Computed values

formula, space group, functional, result
Ca3Ni2Pd7, R-3m, r²SCAN, number of 3d electrons per nickel atom in filled states 8.8; occupied Ni 3d band center relative to the Fermi level -1.61 eV; number of 4d electrons per palladium atom in filled states 9.5; occupied Pd 4d band center relative to the Fermi level -2.91 eV
Ta5Ga2Al, I4/mcm, r²SCAN, number of 5d electrons per tantalum atom in filled states 4.0; occupied Ta 5d band center relative to the Fermi level -2.07 eV; number of 4s electrons per gallium atom in filled states 1.1; occupied Ga 4s band center relative to the Fermi level -7.22 eV; number of 4p electrons per gallium atom in filled states 2.5; occupied Ga 4p band center relative to the Fermi level -2.96 eV
NH4MgBr3, P63, r²SCAN+rVV10, number of 2p electrons per nitrogen atom in filled states 4.2; occupied N 2p band center relative to the valence band maximum -7.86 eV; number of 1s electrons per hydrogen atom in filled states 0.5; occupied H 1s band center relative to the valence band maximum -7.86 eV; number of 4p electrons per bromine atom in filled states 5.7; occupied Br 4p band center relative to the valence band maximum -1.17 eV
MnIn2F6, P-1, r²SCAN+U, number of 2p electrons per fluorine atom in filled states 5.6; occupied F 2p band center relative to the valence band maximum -4.53 eV
AuSnGeAs, R3m, r²SCAN+rVV10, number of 4p electrons per arsenic atom in filled states 3.4; occupied As 4p band center relative to the Fermi level -4.36 eV
Mn5SnO12, C2/m, r²SCAN+U+rVV10, number of 2p electrons per oxygen atom in filled states 4.9; occupied O 2p band center relative to the valence band maximum -2.77 eV
Ba2Sr3Ag2, C2/m, r²SCAN, number of 5p electrons per barium atom in filled states 6.0; occupied Ba 5p band center relative to the Fermi level -14.57 eV; number of 4d electrons per silver atom in filled states 9.9; occupied Ag 4d band center relative to the Fermi level -4.92 eV
Pt2AlSn4, R-3m, r²SCAN, number of 5p electrons per tin atom in filled states 2.5; occupied Sn 5p band center relative to the Fermi level -3.75 eV
Rb3Sr2NpO6, C2/m, r²SCAN+U, number of 2p electrons per oxygen atom in filled states 5.1; occupied O 2p band center relative to the valence band maximum -2.57 eV
Ce6Mg23Sb, Fm-3m, r²SCAN, number of 5d electrons per cerium atom in filled states 2.8; occupied Ce 5d band center relative to the Fermi level -1.32 eV; number of 4f electrons per cerium atom in filled states 1.1; occupied Ce 4f band center relative to the Fermi level -0.53 eV; number of 5s electrons per antimony atom in filled states 1.5; occupied Sb 5s band center relative to the Fermi level -9.12 eV
RbCeCoF6, Imma, r²SCAN+U, number of 4p electrons per rubidium atom in filled states 6.0; occupied Rb 4p band center relative to the valence band maximum -10.58 eV; number of 5d electrons per cerium atom in filled states 0.9; occupied Ce 5d band center relative to the valence band maximum -6.02 eV; number of 4f electrons per cerium atom in filled states 1.2; occupied Ce 4f band center relative to the valence band maximum -0.33 eV
Sr2Ir4Sn3Bi, P-4m2, r²SCAN, number of 6s electrons per bismuth atom in filled states 1.7; occupied Bi 6s band center relative to the Fermi level -11.74 eV; number of 6p electrons per bismuth atom in filled states 3.3; occupied Bi 6p band center relative to the Fermi level -3.98 eV